First-principles data

the reaction Ti(N(CH3)2)(NH2)(Cp)* → Ti(N(CH3)2)Cp(NH)* + H* on N/Ti-terminated TiN(100) by rev-vdW-DF2 => N-H bond length in the transition state (breaking bond) 1.38 Å, imaginary frequency of the transition state (magnitude, rigid slab) 1418 1/cm, net adsorbate charge at the transition state from Bader analysis -0.07 e, ZPE correction to the forward barrier -0.15 eV